With r²SCAN+rVV10, we obtain for Ni2CuIn [F-43m] (remark: doubtful: it includes the strain energy of another functional's geometry) a heat of formation of 0.0 eV per atom. Experiment gives Ag2PbGeS4 (phase not stated) a formation enthalpy of -303.6 kJ/mol (298 K, saturated solid solution based on the compound, extrapolated from 240-290 C, EMF). Calculations on Ag2PbGeS4 [Aem2] with PET-MAD-S 1.6 (machine-learned potential) yield a heat of formation of -0.3 eV per atom. With PBE+D3(BJ), we obtain for HfMoSe4 [P-3m1] a heat of formation of -0.9 eV per atom. Calculations on CsRbMnH6 [F-43m] with PBEsol yield a heat of formation of -0.1 eV per atom. Calculations on YScH6O6 [P-6] with MACE-MPA-0 (machine-learned potential) yield a heat of formation of -2.0 eV per atom. With LDA, we obtain for MnMoH [P3m1] a heat of formation of 0.0 eV per atom. Calculations on MnMoPAs [P3m1] with PBEsol (remark: not the ground state) yield a heat of formation of -0.4 eV per atom. Calculations on TiCoNi2Al4 [Pm] with PBEsol yield a heat of formation of -0.3 eV per atom. Calculations on HfCoVSi2 [I-4m2] with SevenNet-0 (machine-learned potential) yield a heat of formation of -0.7 eV per atom. With rev-vdW-DF2, we obtain for W3MoSe4Te4 [P3m1] a heat of formation of -0.3 eV per atom. In the lab, Ta2O5 (phase not stated) shows a formation enthalpy of -2048 kJ/mol (298 K). With r2SCAN, we obtain for Ta2O5 [Cmmm] a heat of formation of -3.1 eV per atom. Calculations on TaNb2C3 [Immm] with optB88-vdW yield a heat of formation of -0.7 eV per atom. Calculations on BScN2 [P-4m2] with PBE yield a heat of formation of -0.9 eV per atom. With LAK, we obtain for GeHfO4 [P321] (remark: doubtful: it includes the strain energy of another functional's geometry) a heat of formation of -2.7 eV per atom. Calculations on D022 VNi3 with PBEsol yield a heat of formation of -0.3 eV per atom. With vdW-DF-cx, we obtain for Al3As2Sb [P3m1] (remark: doubtful: it includes the strain energy of another functional's geometry) a heat of formation of -0.3 eV per atom. Calculations on CsH2AsO4 [P21] with PBE yield a heat of formation of -1.4 eV per atom. With PBE, we obtain for barium iron tantalate [P4/mmm] (spins ferromagnetic) a heat of formation of -2.6 eV per atom. With PBEsol, we obtain for LiHP2O6 [R32] a heat of formation of -1.6 eV per atom. With r2SCAN, we obtain for LiBiZr2O6 [P4/mmm] a heat of formation of -2.6 eV per atom. With SCAN, we obtain for GeSn4C5 [R3m] (remark: doubtful: it includes the strain energy of another functional's geometry) a heat of formation of 1.0 eV per atom. Calculations on Cr3Ag2Se6O18 [P-1] with PBE+U yield a heat of formation of -1.4 eV per atom. Calculations on MgGdEuP2 [Cmc21] with PBE+U yield a heat of formation of -1.0 eV per atom. Calculations on Al2CoNi [P4/mmm] with LDA yield a heat of formation of -0.7 eV per atom. Calculations on Sc2Ge2Te5 [P-3m1] with PBE (remark: doubtful: it includes the strain energy of another functional's geometry) yield a heat of formation of -0.7 eV per atom. With revPBE, we obtain for Ga2BiCl [P-6m2] (remark: doubtful: it includes the strain energy of another functional's geometry) a heat of formation of -0.2 eV per atom. With PBEsol, we obtain for YAlN2 [P4/mmm] a heat of formation of -1.2 eV per atom. Calculations on CoPdSi2 [P21] with r²SCAN+rVV10 (remark: doubtful: it includes the strain energy of another functional's geometry) yield a heat of formation of -0.3 eV per atom. With PBE, we obtain for BaCaZr2O6 [Cmmm] a heat of formation of -3.3 eV per atom. With r2SCAN, we obtain for Pd3NiGeSi3 [Pm] (remark: doubtful: it includes the strain energy of another functional's geometry) a heat of formation of -0.4 eV per atom. With PBEsol, we obtain for Ca3Ga8 [Immm] a heat of formation of -0.5 eV per atom. With WC, we obtain for SrSnZr2O6 [Pmm2] a heat of formation of -3.1 eV per atom.